DFT results

r²SCAN gives tetragonal Pd4S [P-421c, No. 114] (+1% uniaxial strain along [110]) an a-axis lattice constant of 5.167 Å, a length of lattice vector c of 5.592 Å, a crystal density of 10.18 g/cm3, an average nearest-neighbour interatomic distance of 2.350 Å, a smallest first-neighbour distance of palladium of 2.343 Å and a first-shell Pd bond distance (max.) of 2.489 Å. In the lab, unstrained Pd4S (P-421c) shows a density of 10.27 g/cm³ (single crystal, 298 K). In the lab, unstrained Pd4S (tetragonal, Pd4Se type, P-421c) shows a = 5.115, c = 5.59 Å.

r²SCAN predicts that hexagonal Mg2Ge [P-62m, No. 189] has an a-axis lattice constant of 7.097 Å, a length of lattice vector c of 4.100 Å, a crystal density of 3.377 g/cm3 and an average nearest-neighbour interatomic distance of 2.753 Å. In the lab, Mg2Ge (cubic, Fm-3m) shows a density of 3.09 g/cm³.